When BaPdLiZn (space group R3m) is calculated with r2SCAN meta-GGA, the mean atomic volume is 24.5 A^3/atom. When Sr₄Pd₄Au₄As₄BiSb₃ (space group I4mm) is calculated with DFT (PBEsol), the mean atomic volume is 22.6 A^3/atom.